{"compound": "Ba2Au2Sn", "space_group": "Immm", "method": "vdW-DF3-opt2", "remark": "doubtful: it includes the strain energy of another functional's geometry", "E_form [eV per atom]": -0.76}